protolysis reaction NbF₅(g) + (CH₃)₃CNH₂(g) → Nb((CH₃)₃CNH)F₄(g) + HF(g)
functional: r²SCAN-D4//ωB97X-D3(BJ)
remark: the same calculation in ωB97M-V missed its lab check on activation energies; the saddle lies below the separated products
H(TS) − H(separated reactants) at 298 K on the singlet (S = 0) surface: 36.8 kJ mol⁻¹

the gas-phase oxygen transfer Ir(acac)(CO) + N2O → IrO(acac)(CO) + N2, acac: acetylacetonate
functional: r²SCAN-D4//ωB97X-D3(BJ)
remark: the same calculation in ωB97M-V missed its lab check on activation energies; strong spin-orbit coupling is left out
ΔH‡ (298 K, triplet path, vs. separated reactants): 53.5 kJ mol⁻¹

gas-phase reaction MoO2Br2 + SiCl(OSiH3)3 → MoO2BrCl + SiBr(OSiH3)3, second reactant: a molecular model of a chloride; surface modeled: silica
functional: PW6B95-D3(BJ)//ωB97X-D3(BJ)
remark: not checked against measurements
H(TS) − H(separated reactants) at 298 K on the singlet (S = 0) surface: 94.0 kJ mol⁻¹

gas-phase reaction Al(N(CH3)2)I2 → AlHI2 + CH3NCH2
functional: CCSD(T)//PBE0-D3(BJ)
remark: the same calculation in ωB97M-V missed its lab check on main-group barriers; the saddle lies below the separated products
activation enthalpy at 298 K (one step): 166.8 kJ mol⁻¹

gas-phase formation of Pt(CH₂CHCH₂)(HCOO) and CH₃CHCH₂ from Pt(CH₂CHCH₂)₂ and HCOOH by protonolysis
functional: PBE0-D3(BJ)//ωB97X-D3(BJ)
remark: the same calculation in ωB97M-V missed its lab check on activation energies; part of the path wasn't followed, so the barrier may be higher
H(TS) − H(separated reactants) at 298 K on the singlet (S = 0) surface: 41.8 kJ mol⁻¹

the gas-phase oxidative addition Ru(dmbd)(CO)2 + SiH2Cl2 → Ru(SiH2Cl)(dmbd)Cl(CO)2, dmbd: 2,3-dimethylbutadiene
functional: r²SCAN-D4//ωB97X-D3(BJ)
remark: the same calculation in ωB97M-V missed its lab check on activation energies; part of the path wasn't followed, so the barrier may be higher
H(TS) − H(separated reactants) at 298 K on the singlet (S = 0) surface: -4.6 kJ mol⁻¹

gas-phase reaction Ir(C5Me5)(CO)2 + NH3 → Ir(NH2)(CO)2 + C5Me5H
functional: PBE0-D3(BJ)
remark: not checked against measurements; the saddle lies below the separated products; the barrier from the reactants' complex may be much higher
ΔH‡ (298 K), one step, relative to separated reactants: 130.8 kJ mol⁻¹
entropy of the transition state relative to the separated reactants at 298 K and 1 bar, single step: -160 J/(mol K)

gas-phase reaction ZrCp2Me2 + H2O → ZrCpMe2(OH) + CpH
functional: ωB97M(2)//PBE0-D3(BJ)
remark: not checked against measurements; the barrier from the reactants' complex may be much higher
ΔH‡ (298 K), one step, relative to separated reactants: 107.7 kJ mol⁻¹

addition channel of the gas-phase MoO₂I₂ + NH₃ reaction leading to MoO(NH₂)(OH)I₂
functional: PW6B95-D3(BJ)//ωB97X-D3(BJ)
remark: not checked against measurements
H(TS) − H(separated reactants) at 298 K on the singlet (S = 0) surface: 95.0 kJ mol⁻¹

gas-phase reaction Ru(EtCp)(dmpd) + NH3 → Ru(EtCp)(NH2) + Hdmpd, dmpd: 2,4-dimethylpentadienyl
functional: r²SCAN-D4//PBE0-D3(BJ)
remark: not checked against measurements; the saddle lies below the separated products; the barrier from the reactants' complex may be much higher
ΔH‡ (298 K), one step, relative to separated reactants: 70.3 kJ mol⁻¹

the gas-phase reaction Li(OEt) → Li(OH) + C2H4
functional: ωB97M(2)//PBE0-D3(BJ)
remark: not checked against measurements
enthalpy of activation at 298 K (one step): 244.4 kJ mol⁻¹

gas-phase reaction SiH3Br → SiHBr + H2
functional: r²SCAN+rVV10//PBE0-D3(BJ)
remark: the same calculation in ωB97M-V missed its lab check on main-group barriers
activation enthalpy at 298 K (one step): 238.7 kJ mol⁻¹

gas-phase reaction Al(NEt2)3 + H2O → Al(NEt2)2(OH) + HNEt2
functional: ωB97M-V//PBE0-D3(BJ)
remark: not checked against measurements; the saddle lies below the separated products; the reactants first form a complex; the barrier from the reactants' complex may be much higher
ΔH‡ (298 K), one step, relative to separated reactants: -58.2 kJ mol⁻¹
ΔG‡ (298 K, 1 bar), one step, relative to separated reactants: -8 kJ mol⁻¹
ΔG‡ (500 K, 1 bar), one step, relative to separated reactants: 26 kJ mol⁻¹
ΔG‡ (700 K, 1 bar), one step, relative to separated reactants: 60 kJ mol⁻¹

gas-phase reaction Al(CH3CH(CH2)CH3)2(Me-amd) → Al(CH3CH(CH2)CH2)(Me-amd) + CH3CH(CH3)CH3, Me-amd: N,N'-dimethylacetamidinate
functional: PBE0-D3(BJ)
remark: the same calculation in ωB97M-V missed its lab check on main-group barriers
activation enthalpy at 298 K (one step): 225.1 kJ mol⁻¹
Eyring activation entropy at 298 K and 1 bar (single step): -18 J/(mol K)

gas-phase reaction Mg(nPr)2 → MgH(nPr) + propene
functional: ωB97M-V//PBE0-D3(BJ)
remark: not checked against measurements
enthalpy of activation at 298 K (one step): 129.4 kJ mol⁻¹
one-step Gibbs energy of the transition state relative to the reactants at 298 K and 1 bar: 131 kJ mol⁻¹
one-step Gibbs energy of the transition state relative to the reactants at 500 K and 1 bar: 131 kJ mol⁻¹
one-step Gibbs energy of the transition state relative to the reactants at 700 K and 1 bar: 131 kJ mol⁻¹

the gas-phase reaction ZrCl3(NHEt) → ZrHCl3 + HN=CHMe
functional: ωB97M(2)//PBE0-D3(BJ)
remark: not checked against measurements; the saddle lies below the separated products
enthalpy of activation at 298 K (one step): 164.0 kJ mol⁻¹

gas-phase silylation Al(CH3CH(CH3)O)(CH3)2 + SiH4 → Al(SiH3)(CH3)2 + CH3CH(CH3)OH
functional: PW6B95-D3(BJ)//ωB97X-D3(BJ)
remark: not checked against measurements; the saddle lies below the separated products
H(TS) − H(separated reactants) at 298 K on the singlet (S = 0) surface: 115.5 kJ mol⁻¹

gas-phase reaction CH2NH → HCN + H2
functional: ωB97M-V//PBE0-D3(BJ)
remark: this method missed its lab check on main-group barriers
activation enthalpy at 298 K (one step): 403.9 kJ mol⁻¹

the gas-phase reaction AlH2(OiPr) → AlH2(OH) + propene
functional: r²SCAN-D4//PBE0-D3(BJ)
remark: not checked against measurements
enthalpy of activation at 298 K (one step): 238.0 kJ mol⁻¹

gas-phase reaction HfCpCl3 + Si(NH2)(OSiH3)3 → Hf(NHSi(OSiH3)3)Cl3 + CpH, second reactant: a molecular model of an amino group on oxide; surface modeled: silicon oxynitride
functional: PBE0-D3(BJ)//ωB97X-D3(BJ)
remark: not checked against measurements; another of the model's groups binds in the highest saddle, which may lie too low
H(TS) − H(separated reactants) at 298 K on the singlet (S = 0) surface: 69.7 kJ mol⁻¹

gas-phase oxidative addition Rh(acac)(cod) + HI → RhH(acac)(cod)I, acac: acetylacetonate, cod: 1,5-cyclooctadiene
functional: PW6B95-D3(BJ)//ωB97X-D3(BJ)
remark: the same calculation in ωB97M-V missed its lab check on activation energies
H(TS) − H(separated reactants) at 298 K on the singlet (S = 0) surface: 7.2 kJ mol⁻¹

gas-phase reaction SiMe3(NHSiMe3) + NH3 → SiMe3(NH2) + SiMe3(NH2)
functional: ωB97M(2)//PBE0-D3(BJ)
remark: not checked against measurements; the barrier from the reactants' complex may be much higher
ΔH‡ (298 K), one step, relative to separated reactants: 166.5 kJ mol⁻¹

gas-phase formation of MoBr₃I and HBr from MoBr₄ and HI by protonolysis
functional: ωB97M-V//ωB97X-D3(BJ)
remark: this method missed its lab check on activation energies
ΔH‡ (298 K, triplet path, vs. separated reactants): 55.1 kJ mol⁻¹

the gas-phase reaction Se(SiMe3)2 + NH3 → Se(SiMe3)(NH2) + SiHMe3
functional: ωB97M-V//PBE0-D3(BJ)
remark: not checked against measurements; a lower saddle may have been missed; the barrier from the reactants' complex may be much higher
ΔH‡ (298 K), one step, relative to separated reactants: 399.3 kJ mol⁻¹
ΔG‡ (298 K, 1 bar), one step, relative to separated reactants: 436 kJ mol⁻¹
ΔG‡ (500 K, 1 bar), one step, relative to separated reactants: 464 kJ mol⁻¹
ΔG‡ (700 K, 1 bar), one step, relative to separated reactants: 492 kJ mol⁻¹

gas-phase reaction Sn(NEt2)4 → Sn(NHEt)(NEt2)3 + C2H4
functional: ωB97M-V//PBE0-D3(BJ)
remark: not checked against measurements
enthalpy of activation at 298 K (one step): 262.2 kJ mol⁻¹
one-step Gibbs energy of the transition state relative to the reactants at 298 K and 1 bar: 262 kJ mol⁻¹
one-step Gibbs energy of the transition state relative to the reactants at 500 K and 1 bar: 262 kJ mol⁻¹
one-step Gibbs energy of the transition state relative to the reactants at 700 K and 1 bar: 261 kJ mol⁻¹

gas-phase reaction La(NEtMe)3 + H2O → La(NEtMe)2(OH) + HNEtMe
functional: ωB97M(2)//ωB97M-V
remark: not checked against measurements; the saddle lies below the separated products; the reactants first form a complex; the barrier from the reactants' complex may be much higher
ΔH‡ (298 K), one step, relative to separated reactants: -79.7 kJ mol⁻¹

the gas-phase reaction Co(acac)(C2H4)2 + H2 → CoH(C2H4)2 + Hacac, acac: acetylacetonato
functional: ωB97M-V//PBE0-D3(BJ)
remark: not checked against measurements; the saddle lies below the separated products; a ground state's spin is unsure; oxidative addition wasn't searched
ΔH‡ (298 K), one step, relative to separated reactants: 119.8 kJ mol⁻¹
ΔG‡ (298 K, 1 bar), one step, relative to separated reactants: 150 kJ mol⁻¹
ΔG‡ (500 K, 1 bar), one step, relative to separated reactants: 174 kJ mol⁻¹
ΔG‡ (700 K, 1 bar), one step, relative to separated reactants: 199 kJ mol⁻¹

gas-phase reaction HfCp2Cl2 + C6H5OH → Hf(OC6H5)CpCl2 + CpH, second reactant: a molecular model of a phenolic hydroxyl; surface modeled: an oxidised carbon mask, or a resist
functional: ωB97M-V//ωB97X-D3(BJ)
remark: not checked against measurements; part of the path wasn't followed, so the barrier may be higher
H(TS) − H(separated reactants) at 298 K on the singlet (S = 0) surface: 66.4 kJ mol⁻¹

the gas-phase reaction Al(CH2CHCH2)Cl2 → AlHCl2 + CH2CCH2
functional: RPBE//PBE0-D3(BJ)
remark: the same calculation in ωB97M-V missed its lab check on main-group barriers; a bond opens before this saddle, over an unknown barrier
activation enthalpy at 298 K (one step): 166.3 kJ mol⁻¹

the gas-phase reaction SiCl3(CH2CH2CH3) + SiH3OSiOSiH3 → SiCl(OSiH3)2(SiCl2(CH2CH2CH3)), second reactant: a molecular model of a twofold Si, which is a silylene; surface modeled: silica
functional: PBE0-D3(BJ)//ωB97X-D3(BJ)
remark: not checked against measurements
H(TS) − H(separated reactants) at 298 K on the singlet (S = 0) surface: 32.8 kJ mol⁻¹

gas-phase reaction SiH(NMe2)3 → Si(NMe2)2 + HNMe2
functional: ωB97M(2)//PBE0-D3(BJ)
remark: not checked against measurements
enthalpy of activation at 298 K (one step): 299.7 kJ mol⁻¹

gas-phase reaction Sr(C5Me5)2 + NH3 → Sr(C5Me5)(NH2) + C5Me5H
functional: PBE0-D3(BJ)
remark: not checked against measurements; the saddle lies below the separated products; the barrier from the reactants' complex may be much higher
ΔH‡ (298 K), one step, relative to separated reactants: 57.4 kJ mol⁻¹
entropy of the transition state relative to the separated reactants at 298 K and 1 bar, single step: -153 J/(mol K)